Simulation summary

Sn₂Ni₂La (I4/mmm) | r2SCAN | absorption cross section per particle volume (C_abs/V) for a small sphere immersed in water, 400 to 700 nm 18 μm²/μm³ | absorption cross section per particle volume (C_abs/V) for a small sphere immersed in water, 700 to 1350 nm 11 μm²/μm³
Zn5Al (Amm2) | r2SCAN | V/N 15 Å³/atom
FeRaIO₆ (P312) | r2SCAN | DOS effective mass md* of the conduction band 2.3 m_0 | effective density of states at the conduction band edge at 300 K 8.7e+19 per cm³ | ΔE to next CB (same spin) 0.39 eV | valence-band hole effective mass 12 m_0 | density of states effective mass of holes 14 m_0 | effective density of states at the valence band edge at 300 K 1.3e+21 per cm³
Zn₂Cu₂CaBa (P3̄m1) | r2SCAN | ρλ along the worst axis 39.0 ×10⁻¹⁶ Ω m²
V₂Si₂O₇ (P1̄) | r²SCAN+U | Néel point 21 K | magnetic ordering temperature in the mean-field approximation 52 K | paramagnetic Curie–Weiss temperature 13 K | spin-wave bandwidth 22 meV | maximum magnon velocity v_max 3.4 km s⁻¹ | velocity of the slowest spin waves 0.67 km s⁻¹
La2Pd3ZnAs4 (P-4m2) | r2SCAN | interband ε2 at 0.5 eV 63 | interband ε2 at 0.75 eV 37 | interband ε2 at 1 eV 24 | interband ε2 at 1.25 eV 15 | interband ε2 at 1.5 eV 14 | interband ε2 at 2 eV 15
Al₂FeMn (Cmmm) | r2SCAN | interband ε2 at 0.5 eV 66 | interband ε2 at 0.75 eV 37 | interband ε2 at 1 eV 30 | interband ε2 at 1.25 eV 26 | interband ε2 at 1.5 eV 26 | interband ε2 at 2 eV 21
AlMg₂Ca₅ (Pbam) | r2SCAN | free-carrier plasma frequency 2.75 eV | rms electron group velocity at EF 3.54 ×10⁵ m/s | resistivity–mean free path product (ρλ) 25.0 ×10⁻¹⁶ Ω m² | lowest plasma frequency ωp 2.55 eV | maximum plasma frequency 2.86 eV | ρ0λ along the best axis 22.7 ×10⁻¹⁶ Ω m²
GaAuBr₅ (C2/c) | r²SCAN+rVV10 | occupied Br 4p band center relative to the Fermi level -2.65 eV
BaLa2F8 (C2/m) | r2SCAN (remark: elastically unstable) | elastic constant C11 149 GPa | elastic constant C12 39.9 GPa | elastic constant C13 30.1 GPa | elastic constant C22 147 GPa | elastic constant C23 47.3 GPa | elastic constant C33 114 GPa
Cu₈Ge₃ (C2/m) | r2SCAN | n(Cu 3d) per atom summed over filled states 9.7 | occupied Cu 3d band center relative to the Fermi level -3.53 eV | n(Ge 4s) per atom summed over filled states 1.6 | occupied Ge 4s band center relative to the Fermi level -9.09 eV | n(Ge 4p) per atom summed over filled states 3.4 | occupied Ge 4p band center relative to the Fermi level -4.41 eV
C₁₃H₁₈N₆O (P1̄) | r²SCAN+rVV10 | n(N 2p) per atom summed over filled states 3.4 | band center ε_2p − E_VBM of occupied N states -4.07 eV